First-principles data

With r2SCAN ΔSCF on HSE06 geometries, we obtain for an O atom (bonded to 1 Si at 1.72 Å and 2 Al at 1.87 to 1.96 Å; 2.3 Å from the defect's centre; 0.9 Å into the amorphous Al2O3 from the interface at the Si face (0001) of 4H-SiC) at an O vacancy (charge 0; 2.9 Å into the amorphous Al2O3 from the interface at the Si face (0001) of 4H-SiC) in a stack of Al2O3 layer on the 4H-SiC(0001) surface (remark: atoms' shifts narrowly missed their lab check; one small model of the interface) an O 1s chemical shift from the average binding energy in the bulk-like region of the amorphous Al2O3 in the absence of the defect of -0.06 eV.
With LAK ΔSCF on r2SCAN geometries, we obtain for an O atom (neighbours Ga at 1.81 Å (which has 4 O), Zn at 1.90 Å (4 O), Zn at 2.00 Å (3 O); 3.02 Å from the defect) at an O vacancy (charge 0; the missing O was bonded to 2 In, 1 Ga and 1 Zn; nearest metals Zn at 1.4 Å, In at 1.8 Å, In at 2.3 Å, Ga at 2.7 Å and Ga at 3.8 Å) in amorphous 2:3:1 indium-gallium-zinc oxide (remark: not checked against measurements; a learned potential made the glass) a core-electron binding energy shift ΔCEBE of O 1s from the O mean in the defect-free film of -0.29 eV.
Calculations on an O atom (bonded to 2 Si at 1.65 to 1.66 Å with an angle of 142°; 5.8 Å from the defect's centre; 0.1 Å into the Si from the Si/SiO2 interface at the channel's upper face) at interstitial H (charge 0; spin moment 1 μB; 1.4 Å into the amorphous SiO2 from the Si/SiO2 interface at the channel's upper face) in a stack of HfO2/SiO2/Si(001) with r2SCAN ΔSCF on HSE06 geometries (remark: atoms' shifts narrowly missed their lab check; one small model of the interface; the mean of any spin-split line) yield an O 1s CLS vs. the same atom with the defect absent of 0.00 eV.
Calculations on an O atom (neighbours Ga at 1.80 Å (which has 3 O), Ga at 1.83 Å (4 O), Ga at 2.17 Å (5 O); 2.6 Å from the defect) at an O vacancy holding two H (charge 0; as two H on metals; the missing O was bonded to 3 Ga; nearest metals Ga at 1.8 Å, Ga at 1.9 Å, Ga at 2.0 Å, Ga at 2.8 Å and Ga at 3.2 Å) in amorphous Ga2O3 with LAK ΔSCF on r2SCAN geometries (remark: not checked against measurements; a learned potential made the glass) yield a core-electron binding energy shift ΔCEBE of O 1s from the O mean in the defect-free film of -0.25 eV.
With PBEsol ΔSCF on r2SCAN geometries, we obtain for an O atom (bonded to 3 Hf at 2.07 to 2.13 Å; 2.3 Å from the defect's centre; 3.7 Å into the monoclinic HfO2(010) from the electrode's outer plane) at an O vacancy (1.7 Å into the monoclinic HfO2(010) from the electrode's outer plane) in a stack of monoclinic HfO2(010) sandwiched between Mo(110) electrodes with 5.6 additional O atoms/nm² (remark: atoms' shifts narrowly missed their lab check; one small model of the interface) an O 1s CLS vs. the same atom with the defect absent of 0.16 eV, an O 1s binding-energy shift excluding final-state screening, vs. the same atom with no defect of 0.33 eV and a core-hole screening contribution to the O 1s shift with respect to the same atom in the absence of the defect of -0.17 eV.
With PBEsol ΔSCF on HSE06 geometries, we obtain for an O atom (bonded to 1 H at 0.98 Å, 1 Ga at 1.99 Å and 1 In at 2.18 Å; bonded to the added H; 5.4 Å into the amorphous InGaZn4O7 from the interface) at Si on Zn's site with added H (charge +3; 3.7 Å into the amorphous InGaZn4O7 from the interface) in a stack of amorphous HfO2/amorphous InGaZn4O7 heterostructure (remark: atoms' shifts narrowly missed their lab check; one small model of the interface; includes a wider rearrangement of the stack) an O 1s CLS vs. the same atom with the defect absent of 2.25 eV, an O 1s binding-energy shift excluding final-state screening, vs. the same atom with no defect of 1.66 eV and a core-hole screening contribution to the O 1s shift with respect to the same atom in the absence of the defect of 0.59 eV.
Calculations on an O atom (neighbours Ga at 1.88 Å (which has 4 O), Ga at 1.91 Å (4 O), In at 2.30 Å (6 O), In at 2.34 Å (6 O); 3.99 Å from the defect) at an O vacancy holding one H (charge +1; as H on metal; the missing O was bonded to 3 In and 1 Ga; nearest metals In at 2.2 Å, In at 2.2 Å, In at 2.2 Å, Ga at 2.3 Å and Ga at 4.0 Å) in amorphous In-Ga-O with In:Ga = 2:1 with LAK ΔSCF on r2SCAN geometries (remark: not checked against measurements; a learned potential made the glass; without the cell's charged background, about 0.2 eV higher per unit of positive charge) yield a core-electron binding energy shift ΔCEBE of O 1s from the O mean in the defect-free film of 0.50 eV.
Calculations on an O atom (of a hydroxyl; neighbours Zn at 2.06 Å (which has 4 O), Zn at 2.15 Å (4 O), In at 2.25 Å (6 O); H at 0.973 Å; 0.97 Å from the defect) at interstitial H (charge +1; as a hydroxyl; nearest metals Zn at 2.4 Å, Zn at 2.5 Å, In at 2.6 Å, Ga at 2.6 Å and Ga at 2.8 Å) in amorphous 4:1:1 indium-gallium-zinc oxide with r2SCAN ΔSCF (remark: a learned potential made the glass; without the cell's charged background, about 0.2 eV higher per unit of positive charge) yield a core-electron binding energy shift ΔCEBE of O 1s from the O mean in the defect-free film of 1.98 eV.
Calculations on an O atom (bonded to C and Si; one of 2 alike) of intact adsorbed Si(OEt)4 on bare GaAs(110) (coverage 0.74 per nm²) with PBEsol ΔSCF on r2SCAN+rVV10 geometries (remark: not checked against measurements) yield an O 1s BE shift from O bonded to C and Si in TEOS vapor of 0.20 eV.
Calculations on an O atom (neighbours Ga at 1.80 Å (which has 4 O), Ga at 1.83 Å (4 O), Zn at 1.94 Å (4 O)) in amorphous In-Ga-Zn oxide (In:Ga:Zn = 1:2:1) (defect-free, quenched sample 5) with HSE06 ΔSCF on r2SCAN geometries (remark: not checked against measurements; a learned potential made the glass) yield a core-electron binding energy shift ΔCEBE of O 1s from the O mean in the defect-free film of 0.23 eV.
With PBEsol ΔSCF on r2SCAN+rVV10 geometries, we obtain for a surface O atom (bonded to O and 4 La; 2.2 Å below the adsorbate-free surface's top heavy atom) beside reacted ClF3 (split into ClF (on La) and 2 × F (on La)) on clean hexagonal La2O3(0001) (coverage 0.83 per nm²) (remark: its lab check passed, but had no case like this; the substrate's O line converged slowly; other products may be lower; a little less sure, as it converged slowly) an O 1s core-level shift with respect to the substrate line of 2.92 eV.
With PBEsol ΔSCF on HSE06 geometries, we obtain for an O atom (bonded to 4 Hf at 2.13 to 2.25 Å; 3.0 Å from the defect's centre; 2.7 Å into the monoclinic HfO2 from the interface) at an O vacancy (charge 0; 3.5 Å into the monoclinic HfO2 from the interface) in a stack of layer of (001)-oriented m-HfO2 with an amorphous SiO2 underlayer (remark: atoms' shifts narrowly missed their lab check; one small model of the interface) a shift in the oxygen 1s binding energy from its average in the interior of the monoclinic HfO2 in the structure without the defect of 0.46 eV, an initial-state component of the O 1s CLS vs. the mean line in the interior of pristine m-HfO2 of 0.41 eV and a final-state component of the O 1s CLS vs. the mean line in the interior of pristine m-HfO2 of 0.05 eV.
Calculations on an O atom (of a hydroxyl; neighbours Ga at 1.87 Å (which has 4 O), Ga at 2.20 Å (5 O), Ga at 2.31 Å (5 O); H at 1.008 Å; 1.01 Å from the defect) at interstitial H (charge +1; as a hydroxyl; nearest metals Ga at 2.2 Å, Ga at 2.4 Å, Ga at 2.7 Å, Ga at 2.7 Å and Ga at 2.8 Å) in amorphous In-Ga-O with In:Ga = 1:2 with r2SCAN ΔSCF (remark: a learned potential made the glass; includes a lasting rearrangement of the glass; without the cell's charged background, about 0.2 eV higher per unit of positive charge) yield a core-electron binding energy shift ΔCEBE of O 1s from the O mean in the defect-free film of 1.05 eV.
With HSE06 ΔSCF on r2SCAN geometries, we obtain for an O atom (neighbours Zn at 1.96 Å (which has 4 O), Zn at 1.99 Å (4 O), Zn at 2.00 Å (4 O), In at 2.12 Å (5 O)) in amorphous In-Zn oxide (In:Zn = 1:5) (defect-free, quenched sample 5) (remark: not checked against measurements; a learned potential made the glass) a core-electron binding energy shift ΔCEBE of O 1s from the O mean in the defect-free film of 0.02 eV.
Calculations on an O atom (neighbours Zn at 1.85 Å (which has 4 O), Zn at 1.94 Å (5 O), In at 2.16 Å (4 O); 3.3 Å from the defect) at an O vacancy holding one H (charge -1; as H on metal; the missing O was bonded to 3 In; nearest metals In at 2.1 Å, In at 2.6 Å, In at 2.6 Å, Ga at 2.6 Å and Ga at 3.1 Å) in amorphous 2:1:3 indium-gallium-zinc oxide with LAK ΔSCF on r2SCAN geometries (remark: not checked against measurements; a learned potential made the glass; the structure isn't a minimum in HSE06; it may ionize in a larger cell; metals trap two of the electrons, and in HSE06 such forms are almost never as stable as charge +1; without the cell's charged background, about 0.2 eV higher per unit of positive charge) yield a core-electron binding energy shift ΔCEBE of O 1s from the O mean in the defect-free film of -0.86 eV.
With PBEsol ΔSCF on HSE06 geometries, we obtain for an O atom (bonded to 2 Al at 1.94 to 1.96 Å and 2 Ga at 2.01 to 2.07 Å; 4.4 Å from the defect's centre; 0.8 Å into the amorphous Al2O3 from the interface at the Ga face (0001) of GaN) at an N vacancy with added 2 F (charge +1; 1.1 Å into the GaN from the interface at the Ga face (0001) of GaN) in a stack of Al2O3 on GaN(0001) (remark: atoms' shifts narrowly missed their lab check; one small model of the interface; the glass has partly ordered; includes a wider rearrangement of the stack) an O 1s chemical shift from the average binding energy in the bulk-like region of the amorphous Al2O3 in the absence of the defect of -0.49 eV, an O 1s initial-state shift with respect to the average binding energy in the interior of the amorphous Al2O3 without the defect of 0.48 eV and a ΔBE(O 1s), final-state component, w.r.t. avg. BE inside defect-free a-Al2O3 of -0.97 eV.
With r2SCAN ΔSCF, we obtain for an O atom (of a hydroxyl; neighbours In at 2.13 Å (which has 6 O), In at 2.24 Å (6 O); H at 0.975 Å; 0.98 Å from the defect) at interstitial H (charge +1; as a hydroxyl; nearest metals In at 2.6 Å, In at 2.6 Å, In at 2.8 Å, Zn at 2.9 Å and Zn at 3.1 Å) in amorphous In-Zn-O with In:Zn = 1:1 (remark: a learned potential made the glass; without the cell's charged background, about 0.2 eV higher per unit of positive charge) a core-electron binding energy shift ΔCEBE of O 1s from the O mean in the defect-free film of 1.49 eV.
With r2SCAN ΔSCF, we obtain for an O atom (neighbours Ga at 1.82 Å (which has 4 O), Ga at 1.97 Å (4 O), In at 2.10 Å (5 O); 2.28 Å from the defect) at an O vacancy (charge +2; the missing O was bonded to 1 In and 2 Ga; nearest metals Ga at 2.2 Å, In at 2.3 Å, Ga at 2.7 Å, Ga at 2.9 Å and Ga at 3.3 Å) in amorphous In-Ga-O with In:Ga = 1:5 (remark: not checked against measurements; a learned potential made the glass; without the cell's charged background, about 0.2 eV higher per unit of positive charge) a core-electron binding energy shift ΔCEBE of O 1s from the O mean in the defect-free film of 0.71 eV.
Calculations on an O atom (neighbours Zn at 1.94 Å (which has 3 O), Zn at 1.98 Å (4 O), Zn at 1.98 Å (4 O), In at 2.16 Å (5 O); 3.17 Å from the defect) at an O vacancy (charge +2; the missing O was bonded to 1 In and 2 Zn; nearest metals In at 2.2 Å, Zn at 2.7 Å, Zn at 2.8 Å, Zn at 2.8 Å and Zn at 3.0 Å) in amorphous 5:1:6 indium-gallium-zinc oxide with LAK ΔSCF on r2SCAN geometries (remark: not checked against measurements; a learned potential made the glass; includes a lasting rearrangement of the glass; without the cell's charged background, about 0.2 eV higher per unit of positive charge) yield a core-electron binding energy shift ΔCEBE of O 1s from the O mean in the defect-free film of 0.51 eV.
With r2SCAN ΔSCF on HSE06 geometries, we obtain for an O atom (bonded to 1 H at 0.97 Å, 1 Zn at 2.02 Å, 1 In at 2.18 Å and 1 Hf at 2.30 Å; bonded to the added H; 0.1 Å into the amorphous InGa3Zn2O8 from the interface) at a Ga vacancy with added H (charge +1; spin moment 1 μB; 1.4 Å into the amorphous InGa3Zn2O8 from the interface) in a stack of amorphous HfO2/amorphous InGa3Zn2O8 heterostructure (remark: atoms' shifts narrowly missed their lab check; one small model of the interface; the mean of any spin-split line; includes a wider rearrangement of the stack; atoms move off their sites; the passivant doesn't stay bonded at the defect) an O 1s CLS vs. the same atom with the defect absent of 2.25 eV.
Calculations on an O atom (bonded to 1 Si at 1.59 Å and 1 Hf at 2.03 Å with an angle of 119°; 2.6 Å from the defect's centre; 1.1 Å into the amorphous SiO2 from the interface) at an O vacancy with added N (charge +1; 0.6 Å into the orthorhombic Hf0.5Zr0.5O2 from the interface) in a stack of orthorhombic Hf0.5Zr0.5O2(100) on amorphous SiO2 with r2SCAN ΔSCF on HSE06 geometries (remark: atoms' shifts narrowly missed their lab check; one small model of the interface; the alloy is an ordered stand-in; includes a wider rearrangement of the stack) yield an O 1s CLS vs. the same atom with the defect absent of 0.24 eV.
With HSE06 ΔSCF on r2SCAN geometries, we obtain for an O atom (neighbours In at 2.17 Å (which has 6 O), In at 2.17 Å (6 O), In at 2.24 Å (6 O), In at 2.30 Å (5 O); 2.86 Å from the defect) at an O vacancy with one H 2.1 Å away (charge -1; as H on metal; the missing O was bonded to 3 In; the metals nearest to the vacant site are In at 1.7 Å, In at 1.8 Å, In at 2.2 Å, In at 3.6 Å and In at 3.9 Å) in amorphous In-Zn-O with In:Zn = 5:1 (remark: not checked against measurements; a learned potential made the glass; the structure isn't a minimum in HSE06; metals trap two of the electrons, and in HSE06 such forms are almost never as stable as charge +1; without the cell's charged background, about 0.2 eV higher per unit of positive charge) a core-electron binding energy shift ΔCEBE of O 1s from the O mean in the defect-free film of -0.18 eV.
With r2SCAN ΔSCF on r2SCAN+rVV10 geometries, we obtain for an O atom (in C2H5O; bonded to C, and to C of the surface) of reacted EtOH (split into C2H5O (on C) and H (on C)) on bare diamond(100) with an (2×1) reconstruction of symmetric dimers (coverage 0.99 per nm²) (remark: not checked against measurements; other products may be lower) an O 1s binding energy shift referenced to O bonded to H and C in gaseous ethanol of -0.87 eV, an initial-state part of the O 1s shift (relative to O bonded to H and C in gaseous EtOH) of 1.60 eV and a final-state (screening) part of the O 1s shift (relative to O bonded to H and C in gaseous EtOH) of -2.47 eV.
Calculations on the Cu–La complex (Cu_i–La_Hf) in m-hafnium oxide (charge -2, atom: O with 1 Cu at 2.00 Å, 2 Hf at 2.07 to 2.13 Å, 1 La at 2.43 Å and 1 O at 2.59 Å, 2.0 Å from the defect) with r2SCAN ΔSCF (remark: such values missed their lab check) yield an O 1s XPS chemical shift vs. the equivalent site in the defect-free crystal of -0.96 eV, an O 1s XPS chemical shift vs. the mean of all oxygen sites in the defect-free crystal of -1.21 eV, an initial-state term of ΔE_B(O 1s) (defective minus perfect crystal, same site) of -0.46 eV and a final-state relaxation contribution to the O 1s BE shift from the perfect-lattice value at the same site of -0.50 eV.
With r2SCAN ΔSCF on r2SCAN+rVV10 geometries, we obtain for an O atom (bonded to C, and to Si of the surface) of intact adsorbed Co2(CO)8 on bare CoSi2(111), ending in a Si-Co-Si trilayer (coverage 0.91 per nm²) (remark: not checked against measurements; at best metastable, as a reacted form is lower) a ΔE_B(O 1s) + Φ(adsorbate-free surface), relative to the average over 6 O bonded to C in gaseous Co2(CO)8 of -3.09 eV, an initial-state part of the O 1s shift (relative to O bonded to C in gaseous Co2(CO)8, a mean over 6 such atoms, after adding the adsorbate-free surface's work function) of -0.43 eV and a final-state (screening) part of the O 1s shift (relative to O bonded to C in gaseous Co2(CO)8, a mean over 6 such atoms, after adding the adsorbate-free surface's work function) of -2.66 eV.
Calculations on an O atom (neighbours Ga at 1.80 Å (which has 3 O), Ga at 1.95 Å (5 O), Zn at 1.95 Å (4 O); 2.7 Å from the defect) at an O vacancy (charge +2; the missing O was bonded to 1 In, 1 Ga and 1 Zn; nearest metals Ga at 2.4 Å, Zn at 2.6 Å, In at 2.6 Å, Ga at 2.8 Å and Ga at 2.9 Å) in amorphous In-Ga-Zn oxide (In:Ga:Zn = 1:4:1) with HSE06 ΔSCF on r2SCAN geometries (remark: not checked against measurements; a learned potential made the glass; without the cell's charged background, about 0.2 eV higher per unit of positive charge) yield a core-electron binding energy shift ΔCEBE of O 1s from the O mean in the defect-free film of 0.87 eV.
Calculations on an O atom (neighbours Ga at 1.81 Å (which has 4 O), Zn at 1.95 Å (4 O), Zn at 1.95 Å (4 O)) in amorphous 1:1:4 indium-gallium-zinc oxide (defect-free, quenched sample 5) with r2SCAN ΔSCF (remark: not checked against measurements; a learned potential made the glass) yield a core-electron binding energy shift ΔCEBE of O 1s from the O mean in the defect-free film of -0.35 eV.
With LAK ΔSCF on r2SCAN geometries, we obtain for an O atom (neighbours Ga at 1.80 Å (which has 4 O), Ga at 1.86 Å (4 O), Zn at 2.05 Å (5 O); 3.01 Å from the defect) at an O vacancy (charge 0; the missing O was bonded to 1 In and 2 Ga; nearest metals Ga at 1.8 Å, In at 1.8 Å, Ga at 2.8 Å, Ga at 3.3 Å and Zn at 3.3 Å) in amorphous 1:3:2 indium-gallium-zinc oxide (remark: not checked against measurements; a learned potential made the glass) a core-electron binding energy shift ΔCEBE of O 1s from the O mean in the defect-free film of -0.86 eV.
With r2SCAN ΔSCF, we obtain for an O atom (neighbours Ga at 1.87 Å (which has 4 O), Ga at 1.93 Å (4 O), Zn at 1.97 Å (3 O), Ga at 2.19 Å (5 O); 3.08 Å from the defect) at interstitial H (charge -1; as H on metal; nearest metals Zn at 1.6 Å, Zn at 2.2 Å, Zn at 2.4 Å, Zn at 2.8 Å and Ga at 2.8 Å) in amorphous Ga-Zn-O with Ga:Zn = 1:1 (remark: not checked against measurements; a learned potential made the glass; usually not the lowest form at this charge; includes a lasting rearrangement of the glass; without the cell's charged background, about 0.2 eV higher per unit of positive charge) a core-electron binding energy shift ΔCEBE of O 1s from the O mean in the defect-free film of 0.59 eV.
Calculations on an O atom (bonded to H and C, and to Al of the surface; donating an H bond to F) of intact adsorbed MeOH on AlN(0001), with three F for every four top Al atoms (coverage 1.00 per nm²) with PBEsol ΔSCF on r2SCAN+rVV10 geometries (remark: not checked against measurements; the slab has an unscreened polarization field; a bond of the surface opens) yield an O 1s core-level shift (CLS) with respect to O bonded to H and C in gas-phase MeOH of 0.91 eV.
With PBEsol ΔSCF on r2SCAN+rVV10 geometries, we obtain for an O atom (in C6H15O3Ti; bonded to H and Ti; accepting an H bond from O, donating an H bond to O) of the adsorbed product of the step O-Ti(OiPr)3* + H2O → O-Ti(OH)(OiPr)2* + iPrOH (earlier: Ti(OiPr)4 binds at O-H and loses OiPr as iPrOH) on amorphous Ta2O5 with 4.7 OH per nm² (coverage 0.79 per nm²) (remark: not checked against measurements; one small patch, and a learned potential made the glass; the surface is metastable, as it has a lower form; the product may have lower forms) an O 1s binding energy shift relative to O bonded to 2 H in gas-phase H2O of -4.50 eV.
Calculations on an O atom (bonded to 2 Si at 1.61 to 1.65 Å with an angle of 142°; 2.7 Å from the defect's centre; 1.0 Å into the amorphous SiO2 from the interface) at an O vacancy with added N (charge 0; spin moment 1 μB; 1.8 Å into the amorphous SiO2 from the interface) in a stack of SiO2 on InGaZnO4 (both amorphous, model 2) with r2SCAN ΔSCF on HSE06 geometries (remark: atoms' shifts narrowly missed their lab check; one small model of the interface; the mean of any spin-split line) yield an O 1s CLS vs. the same atom with the defect absent of -0.01 eV.